We ran r²SCAN on Ti3Co4In (space group R-3m) and found that its ε<sub>2</sub> at 0.5 eV excluding the intraband (Drude) term is 51, its ε<sub>2</sub> at 0.75 eV excluding the intraband (Drude) term is 21, its ε<sub>2</sub> at 1 eV excluding the intraband (Drude) term is 13, its ε<sub>2</sub> at 1.25 eV excluding the intraband (Drude) term is 13, its ε<sub>2</sub> at 1.5 eV excluding the intraband (Drude) term is 19 and its ε<sub>2</sub> at 2 eV excluding the intraband (Drude) term is 28. We ran r²SCAN on Tl<sub>5</sub>Ca<sub>3</sub> (space group Cmcm, #63) and found that its 11 component of the elastic stiffness tensor in Voigt notation is 61.3 GPa, its 12 component of the elastic stiffness tensor in Voigt notation is 31.6 GPa, its 13 component of the elastic stiffness tensor in Voigt notation is 24.3 GPa, its 22 component of the elastic stiffness tensor in Voigt notation is 48.8 GPa, its 23 component of the elastic stiffness tensor in Voigt notation is 28.1 GPa and its 33 component of the elastic stiffness tensor in Voigt notation is 52.9 GPa.